DFT (PBEsol) run on tetragonal P42/nmc ZrO₂ with Fe substituting 12.5% of the cation sites and charge-compensating vacancies on 3.12% of the O sites, no applied stress, one SQS realization with cell contents Zr₂₈Fe₄O₆₂ (remark: the same calculation in r2SCAN+rVV10 missed its lab check; the tetragonal cell is distorted, and is tetragonal only on average) finished: ΔE vs. Pca2_1 = -28.8 meV per formula unit
r²SCAN+rVV10 run on tetragonal P42/nmc ZrO₂ with Dy substituting 6.25% of the cation sites and charge-compensating vacancies on 1.56% of the O sites, no applied stress, one SQS realization with cell contents Zr₃₀Dy₂O₆₃ (remark: this method missed its lab check) finished: ΔE vs. Pca2_1 = -3.1 meV per formula unit
HSE06 on r²SCAN+rVV10 geometries run on Zr-doped orthorhombic Pbcn HfO₂ with 25% of cation sites doped, no applied stress, one SQS realization with cell contents Hf₂₄Zr₈O₆₄ (remark: not checked against measurements) finished: ΔE vs. Pca2_1 = 7.4 meV per formula unit
r²SCAN+rVV10 run on antipolar orthorhombic (Pbca) Hf0.5Zr0.5O2 with Sc on 6.25% of the cation sites and Ta on 6.25% of the cation sites, stress-free, one quasi-random Hf14Zr14Sc2Ta2O64 cell (remark: not checked against measurements) finished: ΔE vs. Pca2_1 = -15.7 meV per formula unit
r²SCAN+rVV10 run on monoclinic (P21/c) ZrO2 with Al on 6.25% of the cation sites and Ta on 6.25% of the cation sites, stress-free, one quasi-random Zr28Al2Ta2O64 cell (remark: not checked against measurements) finished: ΔE vs. Pca2_1 = -34.7 meV per formula unit
DFT (PBEsol) run on non-polar orthorhombic (Pbcn) HfO2 with Lu on 6.25% of the cation sites and compensating vacancies on 1.56% of the O sites, stress-free, one quasi-random Hf30Lu2O63 cell (remark: not checked against measurements) finished: ΔE vs. Pca2_1 = 82.9 meV per formula unit
r2SCAN meta-GGA run on antipolar orthorhombic (Pbca) ZrO2 with Dy on 12.5% of the cation sites and compensating vacancies on 3.12% of the O sites, stress-free, one quasi-random Zr28Dy4O62 cell (remark: not checked against measurements; a more distorted form of the stress-free polar phase is lower) finished: ΔE vs. Pca2_1 = -14.1 meV per formula unit
HSE06 on r²SCAN+rVV10 geometries run on Al,Nb co-doped antipolar orthorhombic Pbca HfO₂ with 3.12% Al and 3.12% Nb on the cation sites, no applied stress, one SQS realization with cell contents Hf₃₀AlNbO₆₄ (remark: not checked against measurements) finished: ΔE vs. Pca2_1 = -6.5 meV per formula unit
HSE06 on r²SCAN+rVV10 geometries run on Gd/Sc co-doped Hf₀.₅Zr₀.₅O₂ (3.12/3.12 cat.%, antipolar o-phase, Pbca) with 1.56% of its O sites vacant for charge balance, no applied stress, one SQS realization with cell contents Hf₁₅Zr₁₅GdScO₆₃ (remark: not checked against measurements) finished: ΔE vs. Pca2_1 = -8.3 meV per formula unit
r2SCAN meta-GGA run on tetragonal (P42/nmc) HfO2 with Bi on 12.5% of the cation sites and compensating vacancies on 3.12% of the O sites, stress-free, one quasi-random Hf28Bi4O62 cell (remark: the same calculation in r2SCAN+rVV10 missed its lab check; the tetragonal cell is distorted, and is tetragonal only on average) finished: ΔE vs. Pca2_1 = 5.5 meV per formula unit
DFT (PBEsol) run on m-phase HfO₂ (P21/c) containing aluminum at 6.25% and niobium at 6.25% of all cations, no applied stress, one SQS realization with cell contents Hf₂₈Al₂Nb₂O₆₄ (remark: not checked against measurements) finished: ΔE vs. Pca2_1 = -60.2 meV per formula unit
r2SCAN meta-GGA run on tetragonal (P42/nmc) Hf0.5Zr0.5O2 with Bi on 18.8% of the cation sites and compensating vacancies on 4.69% of the O sites, stress-free, one quasi-random Hf13Zr13Bi6O61 cell (remark: the same calculation in r2SCAN+rVV10 missed its lab check; the tetragonal cell is distorted, and is tetragonal only on average) finished: ΔE vs. Pca2_1 = -20.0 meV per formula unit
r2SCAN meta-GGA run on yttrium-doped tetragonal ZrO₂ (P42/nmc) with a dopant cation fraction of 6.25%, compensating oxygen vacancies at a site fraction of 1.56% and the dopants filling neighboring cation planes one by one along the polar phase's c direction, Zr₃₀Y₂O₆₃ cell at its equilibrium lattice parameters (remark: the same calculation in r2SCAN+rVV10 missed its lab check) finished: ΔE vs. Pca2_1 = 3.6 meV per formula unit
DFT (PBEsol) run on antipolar HfO₂ (orthorhombic, Pbca, No. 61) with an overall Zr cation-site occupancy of 25% and dopants filling consecutive cation planes in sequence parallel to the polar phase's ac plane, Hf₂₄Zr₈O₆₄ cell at its equilibrium lattice parameters (remark: not checked against measurements) finished: ΔE vs. Pca2_1 = -15.3 meV per formula unit
HSE06 on r²SCAN+rVV10 geometries run on In,Nb co-doped antipolar orthorhombic Pbca ZrO₂ with 12.5% In and 12.5% Nb on the cation sites, no applied stress, one SQS realization with cell contents Zr₂₄In₄Nb₄O₆₄ (remark: not checked against measurements) finished: ΔE vs. Pca2_1 = -2.2 meV per formula unit
r²SCAN+rVV10 run on ZrO₂ with the monoclinic P21/c structure, Gd acceptors on 18.8% of the cation sublattice, O-site vacancies (4.69%) providing charge compensation, no applied stress, one SQS realization with cell contents Zr₂₆Gd₆O₆₁ (remark: not checked against measurements; the polar phase is strongly distorted; a more distorted form of the stress-free polar phase is lower) finished: ΔE vs. Pca2_1 = -4.9 meV per formula unit